Simulation summary

formula & case & theory & remark & result \\
\hline
gas-phase reaction SiMe3(OSiH3) → SiMe3 + OSiH3 & - & a collision-limit estimate on ωB97M-V//PBE0-D3(BJ) & not checked against measurements & log10 of an upper bound on the high-pressure rate constant in s⁻¹ at 200 °C -44.6; log10 of an upper bound on the high-pressure rate constant in s⁻¹ at 300 °C -33.5; log10 of an upper bound on the high-pressure rate constant in s⁻¹ at 400 °C -25.7 \\
the gas-phase reaction WCl5(SMe2) → WCl5 + Me2S & - & a collision-limit estimate on ωB97M(2)//PBE0-D3(BJ) & not checked against measurements; spin-orbit coupling is treated only roughly & log10 of an upper bound on the high-pressure rate constant in s⁻¹ at 200 °C 7.5; log10 of an upper bound on the high-pressure rate constant in s⁻¹ at 300 °C 9.4; log10 of an upper bound on the high-pressure rate constant in s⁻¹ at 400 °C 10.6 \\
gas-phase reaction MnCp(CO)2(PEt3) → MnCp(CO)2 + PEt3 & - & a collision-limit estimate on PBE0-D3(BJ) & not checked against measurements; a ground state's spin is unsure & log10 of an upper bound on the high-pressure rate constant in s⁻¹ at 200 °C -0.7; log10 of an upper bound on the high-pressure rate constant in s⁻¹ at 300 °C 3.2; log10 of an upper bound on the high-pressure rate constant in s⁻¹ at 400 °C 6.0 \\
the gas-phase reaction MgCl(NHMe) → MgCl + NHMe & - & a collision-limit estimate on PBE0-D3(BJ) & not checked against measurements & log10 of an upper bound on the high-pressure rate constant in s⁻¹ at 200 °C -13.6; log10 of an upper bound on the high-pressure rate constant in s⁻¹ at 300 °C -8.1; log10 of an upper bound on the high-pressure rate constant in s⁻¹ at 400 °C -4.3 \\
the gas-phase reaction AlMe2Br → AlMeBr + Me & - & a collision-limit estimate on r2SCAN-D4//PBE0-D3(BJ) & not checked against measurements & log10 of an upper bound on the high-pressure rate constant in s⁻¹ at 200 °C -17.0; log10 of an upper bound on the high-pressure rate constant in s⁻¹ at 300 °C -10.9; log10 of an upper bound on the high-pressure rate constant in s⁻¹ at 400 °C -6.6 \\
gas-phase reaction TaF2Cl3 → TaF2Cl2 + Cl & - & a collision-limit estimate on r2SCAN-D4//PBE0-D3(BJ) & not checked against measurements & log10 of an upper bound on the high-pressure rate constant in s⁻¹ at 200 °C -26.5; log10 of an upper bound on the high-pressure rate constant in s⁻¹ at 300 °C -18.8; log10 of an upper bound on the high-pressure rate constant in s⁻¹ at 400 °C -13.3 \\
gas-phase reaction AsH2(hmds) → AsH2 + hmds & hmds: bis(trimethylsilyl)amido & a collision-limit estimate on PBE0-D3(BJ) & not checked against measurements & log10 of an upper bound on the high-pressure rate constant in s⁻¹ at 200 °C -11.0; log10 of an upper bound on the high-pressure rate constant in s⁻¹ at 300 °C -5.7; log10 of an upper bound on the high-pressure rate constant in s⁻¹ at 400 °C -2.0 \\
the gas-phase reaction SbCl3(SMe2) → SbCl3 + Me2S & - & a collision-limit estimate on CCSD(T)//PBE0-D3(BJ) & not checked against measurements; at the collision or kT/h limit & log10 of an upper bound on the high-pressure rate constant in s⁻¹ at 200 °C 13.0 \\